At the r2SCAN+rVV10 level, a gain peak (mostly the antisymmetric C-H stretch of CH2 bonded to C and Zn) in the infrared difference spectrum (after less before, reacting groups only, field normal to the surface, 20 cm-1 line width) of the step Hf-O-H* + ZnEt2 → Hf-O-ZnEt* + C2H6 (earlier: HfCl4 binds at O-H and loses Cl as HCl, then H2O replaces the grafted group's Cl with OH, releasing HCl (three times)) on (101) surface of α-cristobalite SiO2 with 4.9 Q³ silanols/nm² (computational cell 1.6 nm² in area) (remark: not checked against measurements; the product may have lower forms) shows a ΔIIR gained per cell (equal-height single line) of 7.6 km/mol.